Calculated properties

Q: What does r2SCAN meta-GGA give for a self-localized electron in B1 cadmium sulfide (remark: no self-trapped carrier was found)?
A: The trapping energy is 0.00 eV.

Task: estimate the r2SCAN meta-GGA result for a hole trapped by its own lattice distortion in ordered In0.5Al0.5N (Pmc21) (remark: no self-trapped carrier was found).
Answer: trapping energy 0.00 eV

Task: estimate the r2SCAN meta-GGA result for a hole trapped by its own lattice distortion in ordered Sc0.125Al0.875N (Cm).
Answer: trapping energy 0.41 eV, height of the level above the top of the valence band 1.03 eV and lattice distortion energy 0.62 eV

Task: estimate the r2SCAN meta-GGA result for a hole trapped by its own lattice distortion in CaMgGe2O6 (C2/c).
Answer: trapping energy 0.79 eV, height of the level above the top of the valence band 2.06 eV, lattice distortion energy 1.27 eV and activation energy for hopping 0.18 eV

Q: What does r2SCAN meta-GGA give for a self-localized electron in ilmenite-type CuVO3 (R-3) (remark: no self-trapped carrier was found)?
A: The trapping energy is 0.00 eV.

Task: estimate the r2SCAN meta-GGA result for a self-trapped electron in InNbO4 (P2/c).
Answer: trapping energy 0.21 eV, energy level below the conduction band minimum 0.78 eV and lattice distortion energy 0.57 eV

Q: What does r2SCAN+rVV10 give for a hole trapped by its own lattice distortion in orthorhombic silicon diselenide (remark: no self-trapped carrier was found)?
A: The trapping energy is 0.00 eV.

Q: What does r2SCAN+rVV10 give for a self-localized electron in antiperovskite Sr3BiN (remark: no self-trapped carrier was found)?
A: The trapping energy is 0.00 eV.

Task: estimate the r2SCAN+rVV10 result for a self-trapped hole in TiS3 (P21/m) (remark: no self-trapped carrier was found).
Answer: trapping energy 0.00 eV

Q: What does r2SCAN+rVV10 give for a self-trapped electron in Ga2AlSb3 (I-4m2) (remark: no self-trapped carrier was found)?
A: The trapping energy is 0.00 eV.

Q: What does r2SCAN meta-GGA give for a self-localized electron in BaCa(CO3)2 (barium calcium carbonate) (P321)?
A: The trapping energy is 1.24 eV, the energy level below the conduction band minimum is 3.89 eV, the lattice distortion energy is 2.65 eV and the activation energy for hopping is 1.18 eV.

Q: What does r2SCAN meta-GGA give for a hole trapped by its own lattice distortion in ZnGeAsP (Cc) (remark: no self-trapped carrier was found)?
A: The trapping energy is 0.00 eV.

Task: estimate the r2SCAN meta-GGA result for a self-trapped electron in marcasite FeTe2 (Pnnm) (remark: no self-trapped carrier was found).
Answer: trapping energy 0.00 eV

Q: What does r2SCAN meta-GGA give for a hole trapped by its own lattice distortion in inverse spinel zinc orthostannate (Imma)?
A: The trapping energy is 0.28 eV, the height of the level above the top of the valence band is 0.95 eV, the lattice distortion energy is 0.67 eV and the activation energy for hopping is 0.05 eV.

Q: What does r2SCAN+rVV10 give for a self-localized electron in ordered W0.5Mo0.5S2 (Cmm2) (remark: no self-trapped carrier was found)?
A: The trapping energy is 0.00 eV.

Q: What does r2SCAN meta-GGA give for a self-localized electron in HfOS (hafnium oxysulfide) (P213) (remark: no self-trapped carrier was found)?
A: The trapping energy is 0.00 eV.

Q: What does r2SCAN meta-GGA give for a self-trapped electron in Sr7Zr(BO3)6 (R-3)?
A: The trapping energy is 1.13 eV, the energy level below the conduction band minimum is 2.44 eV and the lattice distortion energy is 1.31 eV.

Q: What does r2SCAN+rVV10 give for a hole trapped by its own lattice distortion in orthorhombic antimony selenide (remark: The perfect crystal gains by a distortion that a defect or a carrier set off in another calculation, so it is probably unstable at 0 K, and these numbers are for the undistorted form; no self-trapped carrier was found)?
A: The trapping energy is 0.00 eV.

Q: What does r2SCAN meta-GGA give for a self-localized electron in MgZrIrIn (F-43m) (remark: no self-trapped carrier was found)?
A: The trapping energy is 0.00 eV.

Task: estimate the r2SCAN meta-GGA result for a self-trapped electron in Ca6GaN5 (P63/mcm) (remark: no self-trapped carrier was found).
Answer: trapping energy 0.00 eV

Q: What does r2SCAN meta-GGA give for a self-localized electron in Ag2CdGeS4 (Pmn21) (remark: no self-trapped carrier was found)?
A: The trapping energy is 0.00 eV.

Task: estimate the r2SCAN meta-GGA result for a self-localized electron in NaErS2 (R-3m) (remark: no self-trapped carrier was found).
Answer: trapping energy 0.00 eV

Task: estimate the r2SCAN meta-GGA result for a self-localized electron in BeTe (beryllium telluride) (F-43m) (remark: no self-trapped carrier was found).
Answer: trapping energy 0.00 eV

Task: estimate the r2SCAN meta-GGA result for a hole trapped by its own lattice distortion in brannerite-type magnesium metavanadate.
Answer: trapping energy 0.46 eV, height of the level above the top of the valence band 1.82 eV, lattice distortion energy 1.36 eV and activation energy for hopping 0.22 eV

Task: estimate the r2SCAN meta-GGA result for a self-localized electron in B-tantalum pentoxide (remark: no self-trapped carrier was found).
Answer: trapping energy 0.00 eV

Task: estimate the r2SCAN meta-GGA result for a self-trapped hole in pre-perovskite PbTiO3 (I4/m).
Answer: trapping energy 0.44 eV, height of the level above the top of the valence band 1.37 eV, lattice distortion energy 0.93 eV and activation energy for hopping 0.16 eV

Q: What does r2SCAN meta-GGA give for a hole trapped by its own lattice distortion in NaP (sodium monophosphide) (P212121) (remark: no self-trapped carrier was found)?
A: The trapping energy is 0.00 eV.

Q: What does r2SCAN+rVV10 give for a self-localized electron in C15H18N2O2S (P-1)?
A: The trapping energy is 0.34 eV, the energy level below the conduction band minimum is 0.74 eV, the lattice distortion energy is 0.40 eV and the activation energy for hopping is 0.07 eV.

Task: estimate the r2SCAN+rVV10 result for a self-trapped hole in Sr2MgSb2 (Cmc21) (remark: no self-trapped carrier was found).
Answer: trapping energy 0.00 eV

Task: estimate the r2SCAN meta-GGA result for a self-trapped electron in corundum-type Mg4Ta2O9 (P-3c1).
Answer: trapping energy 0.65 eV, energy level below the conduction band minimum 1.89 eV and lattice distortion energy 1.24 eV

Q: What does r2SCAN+rVV10 give for a hole trapped by its own lattice distortion in Ba2OTe (P4/nmm)?
A: The trapping energy is 0.08 eV, the height of the level above the top of the valence band is 0.75 eV and the lattice distortion energy is 0.67 eV.

Task: estimate the r2SCAN+rVV10 result for a self-localized electron in AgAlTeSe (I212121) (remark: no self-trapped carrier was found).
Answer: trapping energy 0.00 eV